Calculated properties

Compound & Case & Theory & Remark & Energy barrier for Ru interstitial or interstitialcy migration along [1̄01] [eV] & Energy barrier for Ru interstitial or interstitialcy migration along [12̄1] [eV] \\
\hline
Ru diffusion along the coincidence interface of Cu(111) with two sheets of graphene & matched at 12:13 surface cells, rotated by 16.1°, graphene strained by -1.5% and -1.5% & RPBE+D4 & the same calculation in r2SCAN missed its lab check; an idealized interface; its electronic state is unsure; its dispersion energy is unsure & 0.97 & 0.97 \\